{"formula": "Na adsorbed on free-standing single-layer 2H-MoSe2", "xc": "HSE06", "remark": "such sites, shapes and spins missed their lab check", "height of the Na atom above the sheet's outer atomic plane (charge 0) [Å]": 2.13, "Bader charge of the Na atom (charge 0) [e]": 0.88}
{"formula": "tetragonal (P4mm) BaTiO3(001) sandwiched between IrO2-terminated SrIrO3(001) electrodes under short-circuit conditions", "case": "17 cation planes thick, ending in BaO, cubic perovskite SrIrO3 strained to fit the film, abrupt single-domain model, planes counted from the interface that the polarization points away from", "xc": "r²SCAN+rVV10", "remark": "not checked against measurements", "density of states at the Fermi level in cation plane 7 [per eV per cation]": 2.6e-07, "density of states at the Fermi level in cation plane 8 [per eV per cation]": 3.2e-07, "density of states at the Fermi level in cation plane 9 [per eV per cation]": 2.8e-08, "density of states at the Fermi level in cation plane 10 [per eV per cation]": 1.9e-06, "density of states at the Fermi level in cation plane 11 [per eV per cation]": 3.1e-07, "density of states at the Fermi level in cation plane 12 [per eV per cation]": 3.3e-05}
{"formula": "gas-phase protolysis Ru(C2H5)Cp(CO)2 + HN(CH3)2 → Ru(N(CH3)2)Cp(CO)2 + C2H6", "xc": "PBE0-D3(BJ)//ωB97X-D3(BJ)", "remark": "the same calculation in ωB97M-V missed its lab check on transition metals' reaction enthalpies", "reaction enthalpy at 298 K [kJ/mol]": 18.7}
{"formula": "amorphous Si28B6P4O75 (BPSG, 3 B : 2 P : 14 Si)", "case": "reaction P=O + NH3 → P(NH2)-OH of one molecule with one P=O bond, at the bond site of the lowest-energy saddle point identified", "xc": "r²SCAN+rVV10", "remark": "barely checked against measurements; the glass is a bond-switching model; probably about 0.2 eV too low, to judge by coupled cluster on molecules", "activation barrier (from the molecule's lowest state beside the bond) [eV]": 1.49}
{"formula": "an interstitial O2 molecule in amorphous In-Ga-Zn oxide (In:Ga:Zn = 5:1:3)", "case": "at a site beside a void where it rests at charge 0 as a triplet O2 molecule, with O bonded to Zn at 2.40 Å, In at 2.62 Å, and O bonded to no metal, Fermi level at the conduction band minimum, against O2 gas", "xc": "DD-PBE0", "remark": "a learned potential made the glass; not checked against measurements, and a related check on crystals missed; without dispersion; one site in one model", "formation energy (charge 0) [eV]": 1.54, "formation energy (charge -1) [eV]": 0.72, "formation energy (charge -2) [eV]": 0.00}
{"formula": "O2 on the nitrogen site in freestanding monolayer h-BN", "xc": "r²SCAN+rVV10", "most stable charge with Fermi level in mid gap [e]": -1}
{"formula": "ordered Hf0.5Zr0.5O2", "sg": "Pc, #7", "case": "In at an interstitial site, ordered phase of the alloy, lowest-energy point on the hopping path", "xc": "HSE06", "remark": "depends on the cell's size; a rival form or path lies close; not checked against measurements", "relaxation volume (charge +3, Fermi level at the valence band top) [Å³]": 27.5, "relaxation volume (charge +3, Fermi level at the conduction band bottom) [Å³]": 32.8}
{"formula": "amorphous SiO2 surface with an OH density of 4.1 nm⁻²", "case": "reaction [C2H3O2]* + HfCl4 → Cl* + [C2H3O2]HfCl3 at a full inhibitor layer of acetic acid (bound by AcOH + OH* → C2H3O2* + H2O; 3.4 per nm²), less one molecule per cell,, 1.45 nm² slab cell, gas phase at 10 Pa", "xc": "transition-state theory on ωB97M-V//r²SCAN+rVV10", "remark": "not checked against measurements; one patch of a glass that a learned potential made; the slab has a lower form; with estimated vibrations", "log10 of the net rate per site in s⁻¹, ignoring competing reactions (150 °C)": -4.1, "log10 of the net rate per site in s⁻¹, ignoring competing reactions (250 °C)": -1.6, "log10 of the net rate per site in s⁻¹, ignoring competing reactions (350 °C)": -1.3}
{"formula": "a-InGaZnO4 cooled at a rate of 3 × 10¹² K/s", "case": "O atom (bonded to 2 In and 2 Zn; 3.14 Å from the defect) at an O vacancy (charge 0; the missing O was bonded to 2 In and 1 Zn; nearest metals In at 1.8 Å, In at 1.9 Å, Zn at 2.0 Å, Ga at 3.0 Å and Zn at 3.4 Å)", "xc": "r2SCAN", "remark": "such values missed their lab check; a learned potential made the glass", "quadrupole coupling C_Q of ¹⁷O [MHz]": 2.15, "field-gradient asymmetry η": 0.81}
{"formula": "a single Rh adatom on two layers of pseudomorphic Ru on Rh(111)", "xc": "PBEsol", "remark": "the added element's arrangement is assumed", "distance to the nearest Ru atom (at its lowest site) [Å]": 2.43, "height above the clean surface's outermost atom (at its lowest site) [Å]": 1.81, "Bader charge (at its lowest site) [e]": -0.17, "magnitude of its Hirshfeld spin moment (at its lowest site) [μB]": 0.00, "energy in the hcp hollow less that in the fcc hollow [eV]": -0.418}
{"formula": "SiO2/Si0.75Ge0.25(001) strained to Si", "case": "mean line of the regular Si atoms inside the amorphous SiO2 in a stack", "xc": "r²SCAN ΔSCF on HSE06 geometries", "remark": "one small model of the interface; the alloy is an ordered stand-in; the frozen core made Si's shifts 12% too large in test molecules; includes this model's interface dipole", "core-level Si 2p binding-energy shift (relative to the mean line inside the Si0.75Ge0.25) [eV]": 4.30}
{"formula": "Zr–N bond breaking by HF2⁻(aq) in the Zr(OH)3-NH2 cluster model of an oxidized Zr nitride surface", "case": "explicit solvation by 3 further H2O, 1 mol dm⁻³ etchant, mechanism in which the metal first coordinates the new ligand", "xc": "PBE0-D3(BJ)/SMD//B3LYP-D4", "remark": "this method missed its lab check; includes the metal's uptake of water; the metal may hold too few waters", "Gibbs energy of the product complex relative to the separated reactants (25 °C) [kJ/mol]": -128.3}